Simulation summary

- LaYAl2O6 [R32], -1% biaxial strain in the (0001) plane: HSE06@PBE calculated band gap 6.58 eV
- Ti6ZnSn [P-6m2, hexagonal], +1% biaxial strain in the (11-20) plane: HSE06 calculated band gap 0.00 eV
- Na3YBr6 [Fm-3m, cubic], at 2 GPa: PBE0@PBE calculated band gap 4.95 eV
- LaLi2GaO4 [C2/m, monoclinic], at 10 GPa: HSE06@PBE calculated band gap 4.19 eV
- RuPt2NiSi4 [Pm, monoclinic]: PBE calculated band gap 0.00 eV
- ordered Ge0.125Si0.875C [P3m1, trigonal], +0.75% shear strain between [1-100] and [0001]: GLLB-SC calculated band gap 3.27 eV
- Hf5SnN6 [C2/m, monoclinic], -1.2% biaxial strain in the (010) plane: PBEsol calculated band gap 0.00 eV
- Bi2Te2S, sheet: r2SCAN calculated band gap 1.20 eV
- TiVP2S6, two-dimensional (2D) nanosheet, -1.6% biaxial strain in its plane: PBE (remark: doubtful) calculated band gap 0.00 eV
- ordered SrZr0.5Ti0.5O3 [P4mm, tetragonal]: HSE03 calculated band gap 3.21 eV
- SrMg2Bi2 [P-3m1, trigonal]: rev-vdW-DF2 calculated band gap 0.46 eV
- LaYNb2O8 [C2, monoclinic]: LDA calculated band gap 3.70 eV